First-principles data

TiSi2O6 (C2), under biaxial strain of -0.8% in the (001) plane by rigid-ion Morse (force field) → volume 14.1 Å³ per atom